First-principles data

CaYPdAg [F-43m]
functional: DFT-r2SCAN
intrinsic resistivity at 300 K: 11 μΩ-cm

Ba2SrNa [Cmmm], on the lattice of Ba2SrCa
functional: DFT-r2SCAN
intrinsic resistivity at 300 K: 59 μΩ-cm

LaCo2BGe [I4mm]
functional: DFT-PBEsol
intrinsic resistivity at 300 K: 28 μΩ-cm

Ni3GaSi2 [P6/mmm, hexagonal]
functional: DFT-PBEsol
intrinsic resistivity at 300 K: 12 μΩ-cm

CaAuZn3 [I4mm]
functional: DFT-PBEsol
intrinsic resistivity at 300 K: 14 μΩ-cm

Sc2Zr2Cu [I4/mmm, tetragonal], on the lattice of Sc2Zr2Ag
functional: DFT-PBEsol
intrinsic resistivity at 300 K: 97 μΩ-cm

Pd5SnGe [P4/mmm]
functional: DFT-r2SCAN
intrinsic resistivity at 300 K: 12 μΩ-cm

Hf4N2AsTe [P-6m2, hexagonal]
functional: DFT-r2SCAN
intrinsic resistivity at 300 K: 45 μΩ-cm

MgTiZr2C [P4/mmm, tetragonal], on the lattice of MgScZr2C
functional: DFT-PBEsol
intrinsic resistivity at 300 K: 38 μΩ-cm

Sr2Cu3Al [Cm]
functional: DFT-PBEsol
intrinsic resistivity at 300 K: 47 μΩ-cm

LaAl2SiSn [P3m1, trigonal]
functional: DFT-r2SCAN
intrinsic resistivity at 300 K: 38 μΩ-cm

MgSc2Zr [P4mm, tetragonal]
functional: DFT-r2SCAN
intrinsic resistivity at 300 K: 53 μΩ-cm